Relaxed structures from a DFT study of B on Si's site next to N on O's site in HfSiO4 (I41/amd)

They can include metastable forms and reference structures, such as a clean host or a free molecule. Learned potentials proposed many of the starting structures, and made any amorphous part.

A periodic cell (BHf30NO119Si29, charge -2), relaxed in r2SCAN:
180
Lattice="9.8719 3.2906 8.956 3.2906 -9.8719 -8.956 -3.2906 9.8719 -8.956" pbc="T T T"
O 0.017 1.214 -15.99
Si 0.003 -0.006 -14.923
O 1.209 -3.303 -14.514
O 1.215 -0.007 -13.844
Hf 3.29 0.001 -13.433
Si 0.025 3.283 -13.434
O 3.283 -2.078 -13.019
O 3.28 2.069 -13.01
O 0.005 2.068 -12.354
O 0.004 4.501 -12.358
Si 3.291 -3.292 -11.942
Si 3.282 3.288 -11.939
O 2.066 -0.009 -11.517
O 4.493 0.006 -11.533
O -2.073 6.575 -11.526
O 2.08 -3.29 -10.864
O 4.506 -3.29 -10.868
O 2.055 3.293 -10.875
O 4.463 3.255 -10.84
Hf 6.581 3.341 -10.678
Si 3.294 -6.584 -10.447
Si 3.286 -0.002 -10.448
Hf 0.002 3.28 -10.442
O 6.575 1.233 -10.089
O 6.572 -1.204 -10.024
O -0.021 1.201 -10.02
O -0.001 5.364 -10.031
O 3.303 -7.796 -9.368
O 3.293 -5.367 -9.37
O 3.295 -1.22 -9.375
O 3.265 1.206 -9.366
O 3.286 5.367 -9.373
Hf 3.288 -3.293 -8.956
Si 6.568 0.04 -8.986
Hf 3.314 3.285 -8.955
Hf 9.847 3.286 -8.955
Si -0.001 6.579 -8.957
O 1.222 -3.28 -8.533
O 5.364 -3.296 -8.54
O 1.215 3.28 -8.539
O 5.337 3.299 -8.511
O 7.823 3.296 -8.511
O 5.38 -6.574 -7.88
O 1.201 -0.017 -7.88
O 5.356 0.036 -7.895
O 7.784 0.034 -7.899
O -1.215 6.575 -7.881
O 1.214 6.583 -7.882
Hf 3.319 -6.588 -7.453
Si 6.58 -3.287 -7.465
Hf 3.262 0.003 -7.457
Si 0.004 3.283 -7.46
Si 6.58 3.296 -7.489
Hf 3.299 6.578 -7.467
O 3.295 -4.506 -7.044
O 3.296 -2.077 -7.045
O 3.273 2.075 -7.035
O 9.882 2.069 -7.039
O 3.274 4.511 -7.036
O 6.591 -4.498 -6.384
O 6.563 -2.062 -6.403
O -0.007 2.072 -6.382
O 6.577 2.085 -6.388
O 0.018 4.506 -6.393
O 6.583 4.501 -6.382
O -0.012 8.653 -6.391
Si 3.295 -3.291 -5.97
Hf 6.57 0.013 -5.988
Si 3.282 3.294 -5.965
Hf -0.003 6.577 -5.971
Hf 6.594 6.57 -5.977
Hf 6.683 -6.58 -5.935
O 2.051 -0.002 -5.551
O 4.489 0.006 -5.558
O 8.651 -0.007 -5.564
O 2.077 6.591 -5.553
O 4.51 6.585 -5.551
O 4.532 -6.584 -5.549
O 8.674 6.575 -5.548
O 2.079 -3.294 -4.896
O 4.508 -3.29 -4.893
O 8.639 -3.247 -4.933
O 2.073 3.295 -4.884
O 4.501 3.296 -4.892
O 8.658 3.287 -4.893
O 2.065 9.844 -4.913
Hf 6.597 -3.288 -4.477
Si 3.269 0.004 -4.482
Si 9.864 -0.029 -4.475
Hf -0.011 3.285 -4.471
Hf 6.58 3.29 -4.483
Si 3.293 6.604 -4.474
O 6.578 -5.365 -4.054
O 6.565 -1.211 -4.071
O 0.004 1.212 -4.052
O 6.575 1.215 -4.066
O 0.01 5.368 -4.064
O 6.587 5.365 -4.06
O 6.593 7.793 -4.065
N 9.872 -5.431 -3.506
O 3.288 -1.213 -3.405
O 9.867 -1.228 -3.396
O 3.29 1.22 -3.402
O 9.866 1.209 -3.416
O 3.292 5.38 -3.402
O 3.291 7.818 -3.401
Hf 9.875 -3.481 -3.038
Hf 3.293 -3.293 -2.988
Si 0.009 -0.006 -2.983
Si 6.574 -0.002 -2.991
Hf 3.297 3.302 -2.977
Hf 9.862 3.272 -2.975
Si 6.586 6.582 -2.986
Hf 3.288 9.971 -3.025
O 5.359 -3.288 -2.563
O 7.784 -3.292 -2.581
O 11.967 -3.295 -2.576
O 1.23 3.295 -2.555
O 5.37 3.293 -2.565
O 7.789 3.286 -2.565
O 5.371 9.877 -2.582
O 1.236 0.004 -1.919
O 5.36 -0.004 -1.915
O 7.787 -0.001 -1.915
O 5.368 6.586 -1.916
O 7.8 6.582 -1.912
Si 6.585 -3.292 -1.497
Hf 3.289 0.006 -1.489
Hf 9.867 -0.049 -1.514
Si 6.58 3.289 -1.472
Hf 3.293 6.614 -1.498
Si 6.579 9.869 -1.499
O 9.878 -4.514 -1.066
O 3.287 -2.077 -1.076
O 3.313 2.085 -1.065
O 9.852 2.061 -1.074
O 3.311 4.516 -1.069
O 9.881 -2.058 -1.026
O 6.585 -2.078 -0.42
O 6.575 2.065 -0.416
O 6.582 4.515 -0.418
O 6.574 8.652 -0.427
O 6.597 11.077 -0.416
Si 9.885 -3.296 0
Hf 6.584 0.01 -0.001
Si 3.31 3.303 0.014
Si 9.853 3.27 0.012
Hf 6.581 6.566 0.002
O 2.075 0.005 0.416
O 4.503 -0.009 0.418
O 8.655 -0.004 0.419
O 4.503 6.591 0.414
O 8.66 6.583 0.42
O 8.667 -3.309 1.082
O 11.099 -3.309 1.086
O 4.52 3.297 1.101
O 8.642 3.279 1.099
Si 3.287 0.001 1.493
Si 9.873 -0.003 1.489
Hf 6.572 9.869 1.487
Hf 6.581 3.282 1.629
O 6.581 -1.231 1.905
O 6.576 1.183 1.895
O 6.582 5.383 1.904
O 6.579 7.803 1.892
O 9.884 -1.223 2.56
O 3.297 1.211 2.574
O 9.863 1.204 2.575
Si 6.579 -0.015 2.98
Hf 9.77 3.284 3.021
Si 6.583 6.593 2.98
O 5.429 3.258 3.46
O 7.733 3.256 3.46
O 7.803 -0.029 4.041
O 7.816 6.624 4.025
Hf 9.868 -0.003 4.472
B 6.581 3.304 4.482
O 9.881 2.067 4.901
O 6.581 2.093 5.415
O 8.7 3.254 7.072
